Calculated properties

α-quartz SiO2(0001) carrying 9.7 F per nm², etch step (*O)2SiF2 + F(g) → (*O)SiF3 + *O• (F• breaking the Si-O back bond, from the Si side), surface area of 1.44 nm² per cell / r2SCAN+rVV10 / ZPE(TS) − ZPE(adsorbed state) -0.02 eV / ZPE correction to the transition-state energy (vs. separated reactants) 0.00 eV / change in zero-point energy on adsorption, before reaction 0.03 eV / ZPE correction to the reaction energy (separated reactants → product) 0.03 eV